Calculated properties

Formula & Symmetry & System & Theory & Remark & Heat of solution at saturation [eV] & Change of volume [Å³ per solute atom] \\
\hline
Nb5Si3 & P6_3/mcm, no. 193 & dilute Rh dopant & r²SCAN & it replaces Si & 0.95 & 1.6 \\
Y3NiIr2In3 & P-62m & dilute Sn solute & r²SCAN & it replaces In & -0.01 & -0.3 \\
Ni4Ge3Si & P2_1/m, no. 11 & dilute Ga dopant & r²SCAN & it replaces Si & -0.08 & 1.8 \\
C54 TiSi2 & Fddd, no. 70 & dilute Pt dopant & r²SCAN & it replaces Ti & 1.24 & -1.4 \\